[RPBE on r2SCAN geometries] ruthenium monoaluminide (RuAl) (Pm3̄m), antiphase boundary with (110) as its boundary plane, 1/2[11̄1] shift plus lateral slip off the ideal position, plane biaxially compressed by 2% (remark: the same calculation in r2SCAN missed its lab check): fault energy per unit area = 511 mJ/m²
[LDA on r2SCAN geometries] indium mononitride (InN) (P6₃mc), I3 (T2) fault on the (0001) plane (remark: not checked against measurements): fault energy per unit area = 68.0 mJ/m²
[HSE06 on r2SCAN geometries] SiC (P63mc), double Shockley stacking fault (6,2) on (0001), 4H polytype, Zhdanov numbers counted towards the Si face, with 2×10²⁰ free holes per cm³ (remark: not checked against measurements): fault energy per unit area = 10.5 mJ/m²
[HSE06 on r2SCAN geometries] the intrinsic stacking fault on (111) in a random zinc-blende GaAs0.25Sb0.75 alloy, without segregation (remark: the same calculation in r2SCAN missed its lab check): stacking-fault energy γSF = 40.8 mJ/m²
[LDA on r2SCAN geometries] germanium (Ge) (Fd3̄m), intrinsic stacking fault (ISF) on (111), free-hole density of 2×10²⁰ /cm³ (remark: not checked against measurements): fault energy per unit area = 71.2 mJ/m²
[PBEsol on r2SCAN geometries] gallium(III) antimonide (GaSb) (F4̄3m), twin lamella with a thickness of 3d (d = interplanar spacing) on (111), both interfaces combined (remark: not checked against measurements): fault energy per unit area = 42.1 mJ/m²
[LDA on r2SCAN geometries] titanium digermanide (TiGe₂) (Fddd), stacking fault with (001) as the fault plane, R = 1/4[110], b < a < c setting (remark: the same calculation in r2SCAN missed its lab check): fault energy per unit area = 205 mJ/m²
[HSE06 on r2SCAN geometries] beryllium telluride (BeTe) (F4̄3m), antiphase boundary with (110) as its boundary plane (remark: not checked against measurements): fault energy per unit area = 1918 mJ/m²
[LDA on r2SCAN geometries] Pd (Fm-3m), extrinsic stacking fault on (111) (remark: not checked against measurements): fault energy per unit area = 177 mJ/m²
[PBEsol on r2SCAN geometries] scandium (Sc) (P6₃/mmc), (0001) I1 intrinsic stacking fault (remark: not checked against measurements): fault energy per unit area = 77.9 mJ/m²
[DFT (r2SCAN)] zinc telluride (ZnTe) (F4̄3m), intrinsic stacking fault (ISF) on (111), free-hole density of 2×10²⁰ /cm³ (remark: not checked against measurements): fault energy per unit area = 22.6 mJ/m²
[PBEsol on r2SCAN geometries] gallium monophosphide (GaP) (F4̄3m), antiphase boundary with (110) as its boundary plane, after in-plane rigid-body translation from the ideal configuration (remark: not checked against measurements): fault energy per unit area = 501 mJ/m²
[DFT (r2SCAN)] aluminium arsenide (AlAs) (F4̄3m), antiphase boundary with (110) as its boundary plane, laterally shifted from the ideal geometry, n = 10×10²⁰ cm⁻³ (remark: not checked against measurements): fault energy per unit area = 947 mJ/m²
[DFT (r2SCAN)] the I2 stacking fault on (0001) in a random hcp Ru0.833Pt0.167 alloy, without segregation (remark: this method missed its lab check): stacking-fault energy γSF = 337 mJ/m²
[DFT (r2SCAN)] the intrinsic stacking fault on (111) in a random zinc-blende Zn0.5Cd0.5Se alloy, without segregation (remark: this method missed its lab check): stacking-fault energy γSF = 5.5 mJ/m²
[DFT (r2SCAN)] Mg (P63/mmc), coherent twin boundary on (10-12) (remark: not checked against measurements): fault energy per unit area = 146 mJ/m²